Compound, Symmetry, Case, Method, Result
L12 Pt3Sn, Pm-3m, +1% biaxial strain in the (111) plane, HSE06, min. optical phonon freq. at Γ (imag. as negative) 87.70 cm-1
RhKO2, R3m, -, r2SCAN, effective mass of electrons 1.27 m₀